DFT results

When an O atom (bonded to 3 Ru of the surface) of adsorbed atomic O on Ru(0001) with one fcc-bound H atom per top-layer Ru atom (coverage 0.99 per nm²) is calculated with RPBE ΔSCF on r2SCAN+rVV10 geometries (remark: not checked against measurements; at best metastable, as a reacted form is lower; a bond of the surface opens), the O 1s chemical shift from oxygen bonded to 2 H in the free H2O molecule, vacuum-referenced by adding the adsorbate-free surface's work function is -4.97 eV.